First-principles data

| crystal | method | shortest N-Ti distance (adsorbate N, surface Ti) [Å] | shortest bond from adsorbate Si to surface Si [Å] | shortest Si-Ti distance (adsorbate Si, surface Ti) [Å] | shortest F-Ti distance (adsorbate F, surface Ti) [Å] | C-N bond length of the adsorbed species [Å] | N-Si bond length of the adsorbed species [Å] |
|---|---|---|---|---|---|---|---|
| SiFN(CH3)2 adsorbate on a Si/Ti-terminated (131) slab of C54-type TiSi2 (bulk axes a < b < c) | rev-vdW-DF2 | 2.29 | 2.36 | 2.72 | 2.31 | 1.48 | 1.83 |